First-principles data

At the DFT (LDA) level, a neutral Rh-on-Li antisite in Li2RhPtGa4 (space group R-3m) (32-atom cell, from the pure elements) (remark: doubtful: it includes the strain energy of another functional's geometry) shows a formation energy of -0.08 eV. At the DFT (LDA) level, a neutral missing antimony atom (VSb) (next to 3 Al and 1 Ga) in Al₅GaAs₂Sb₄ (space group C2) (36 atoms per supercell, pure elements as reference) shows a formation energy of 3.04 eV. According to PET-OMAD-S (machine-learned potential), neutral sulfur on the selenium site (SSe) in ordered Mg₀.₅Cd₀.₅S₀.₅Se₀.₅ (space group Pmm2) (32 atoms per supercell, pure elements as reference) has a formation energy of -0.29 eV. At the DFT-PBEsol level, a neutral missing scandium atom (VSc) in ordered Sc₀.₅In₀.₅N (space group P4/nmm) (32 atoms per supercell, pure elements as reference) shows a formation energy of 9.08 eV. At the PBE+D3(BJ) level, a neutral missing oxygen atom (VO) (site 4 of 4) in ordered Mg₀.₂₅Zn₀.₇₅O (space group Pm) (32 atoms per supercell, pure elements as reference) (remark: doubtful: it includes the strain energy of another functional's geometry) shows a formation energy of 4.12 eV. According to DFT (LDA), a neutral missing silicon atom (VSi) (next to 4 Co) in Co₂NiSi₆ (space group P-3m1) (36 atoms per supercell, pure elements as reference) has a formation energy of 2.82 eV. According to PBE+D3(BJ), a neutral Se vacancy (site 1 of 3) in LiTi3Se6 (space group P-3m1) (30-atom cell, from the pure elements) has a formation energy of 2.99 eV. According to MACE-MPA-0 (machine-learned potential), a neutral Ag vacancy in AgCuAl2 (space group P2/m) (32-atom cell, from the pure elements) has a formation energy of 0.50 eV.